First-principles data

Within LDA, Ga6PNAs3Sb (space group Cm) (remark: doubtful: it includes the strain energy of another functional's geometry) is found to have a mixing energy relative to Ga6P2As3Sb and Ga6N2As3Sb in the Cm structure of -5.610 meV/atom.